Calculated properties

compound; case; theory; remark; result
WCl5–Cl bond-breaking step WCl6* → WCl5* + Cl* on Si-terminated t-WSi2(112) with 4.8 CH3 nm⁻² preadsorbed; 1.24 nm² surface supercell; RPBE//rev-vdW-DF2; "this method puts whole depositions too far uphill; includes a transfer of charge that depends on the cell, and is probably overstated; an adsorbed state may be short-lived"; ΔE of reaction with adsorbates at infinite separation 0.24 eV
breakup of surface-bound CH2N into an adsorbed CH2 fragment and one nitrogen adatom on the scandium/silicon-terminated (010) face of ScSi (c the shortest axis, b the longest); -; optB88-vdW//rev-vdW-DF2; not checked against measurements; ΔE of reaction with adsorbates at infinite separation 0.16 eV
Ge(100)-(2×1):H with one H per dimer atom; "etch step (*Ge)2GeI2 → the surface without it + GeI2(g) (GeI2 leaving; once the site has reacted with 1 HI), 1.28 nm² supercell"; rev-vdW-DF2//r2SCAN+rVV10; not checked against measurements; E(adsorbed products) − E(reactants), before desorption 1.08 eV
the reaction CH3CH2I* → CH3CHI* + H* on Pt(111); -; rev-vdW-DF2; not checked against measurements; ΔE of reaction with adsorbates at infinite separation -0.26 eV
CH2C(a) → CH2(a) + C(a) on the iridium (100) surface; -; r2SCAN+rVV10//rev-vdW-DF2; not checked against measurements; ΔE of reaction with adsorbates at infinite separation -0.19 eV
amorphous phase of Si2N2O; reaction Si-O + H2S → Si-SH + H-O of one molecule with one Si-O bond, one site selected for a low-lying transition state and product, d(Si–O) = 1.63 Å, ∠Si–O–Si = 120°, attacked Si with 3 O and 1 N neighbors, leaving O with 2 Si; r2SCAN on r2SCAN+rVV10 geometries; "the same calculation in r2SCAN+rVV10 missed its lab check on reaction energies; a learned potential made the glass; the attacked bond doesn't fully break"; product-state energy with the free molecule plus empty glass as the zero of energy (negative = more stable) 0.40 eV
reaction Co(acac)3* → Co(acac)2* + acac* on Al/Co-terminated CoAl(110); acac: acetylacetonate; optB88-vdW//rev-vdW-DF2; "this method puts whole depositions too far uphill; the program warned about an electronic state"; ΔE of reaction with adsorbates at infinite separation -1.80 eV
(100) surface of LiF; ligand transfer F* + SiCl(CH3)3 → Cl* + SiF(CH3)3, which hands Cl to a top Li atom (originally bonded to 5 F), surface unit cell of 1.18 nm²; RPBE//r2SCAN+rVV10; "not checked against measurements; the product has a lower form"; "ΔE_rxn (separated reactants → separated products) 1.17 eV; desorption energy of the product molecule 0.06 eV"
SiClF3* scission to SiF3* + Cl* on Si-terminated ZrSi2 (021) (axis convention c < a < b); -; optB88-vdW//rev-vdW-DF2; not checked against measurements; ΔE of reaction with adsorbates at infinite separation -1.44 eV
amorphous SiO2 with 4.1 OH per nm²; etch step (*O)3SiF + HCl(g) + NH3(g) → (*O)2SiClF + *OH + NH3(g) (HCl breaking the Si-O back bond, with NH3 as the proton's relay), at the Si that starts bonded to F at 1.58, O at 1.60, O at 1.61 and O at 1.63 Å, whose 1.63 Å bond breaks, 1.45 nm² cell; HSE06-D3(BJ)//r2SCAN+rVV10 with a CCSD(T) cluster correction; "not checked against measurements; one patch of a glass that a learned potential made; one site of one small amorphous model; the reference surface relaxed to a lower form; the surface is metastable, as it has a lower form"; "ΔE (separated reactants → separated products) -0.60 eV; ΔE (separated reactants → adsorbed products) -1.47 eV; desorption energy E_des of the volatile product 0.86 eV"
amorphous Si3N4 slab bearing 4.3 NH2 and 4.3 NH per square nanometer of surface; etch step (*N)3Si(NH2) + HF(g) → (*N)3SiF + NH3(g) (HF replacing NH2, with a neighbouring group of the surface as the proton's relay), at the Si atom initially coordinated to four N atoms at 1.72, 1.75, 1.77 and 1.77 Å, breaking the 1.72 Å bond, 1.16 nm² supercell; HSE06-D3(BJ)//r2SCAN+rVV10; "not checked against measurements; its edge-sharing tetrahedra may be unusually reactive; one patch of a glass that a learned potential made; one site of one small amorphous model; the surface is metastable, as it has a lower form"; "ΔE (separated reactants → separated products) -0.95 eV; ΔE (separated reactants → adsorbed products) -1.19 eV; desorption energy E_des of the volatile product 0.24 eV"
reaction Hf(MeCp)N* + H* → HfN* + MeCpH* on Hf/N-terminated HfN(100); MeCpH: 1-methylcyclopentadiene; rev-vdW-DF2; this method puts whole depositions too far uphill; ΔE of reaction with adsorbates at infinite separation 1.20 eV